{"compound": "ordered Mg₀.₅Cd₀.₅S", "space_group": "P3m1, trigonal", "method": "HSEsol", "calculated smallest direct gap [eV]": 2.966, "hole mass (harmonic mean over directions) [m_e]": 0.552}
{"compound": "Cd₂HgSSe₂", "space_group": "Cmc2₁, orthorhombic", "method": "SCAN0", "calculated smallest direct gap [eV]": 1.986}
{"compound": "ordered W₀.₅Mo₀.₅S₁.₂₅Te₀.₇₅", "space_group": "P3m1, trigonal", "system": "uniaxial [112̄0] strain of -2.4%, laterally clamped", "method": "PBE0-1/3", "calculated smallest direct gap [eV]": 2.358}
{"compound": "Ag₂CdSiS₃Te", "space_group": "Cm, monoclinic", "method": "HSE03", "calculated smallest direct gap [eV]": 1.553, "hole mass (harmonic mean over directions) [m_e]": 0.790}